First-principles data

Task: estimate the r2SCAN+D3(BJ) result for GeSc2S2Te2 (Pmm2, no. 25) (P = 0.5 GPa).
Answer: mean atomic volume 24.5 Å3/atom